Computed values

| crystal | symmetry | method | remark | formation energy per atom [eV atom⁻¹] |
|---|---|---|---|---|
| ZrTiCu | I4mm | PET-OMat-S (machine-learned potential) | - | -0.11 |
| ordered Hg0.375Cd0.625S | R3m, no. 160 | vdW-DF-cx | - | -0.58 |
| RbCd2BO3Br2 | R32, no. 155 | r2SCAN+D4 | - | -1.82 |
| Nb2Mn3Sn | R-3m, no. 166 | HSE | doubtful | 0.16 |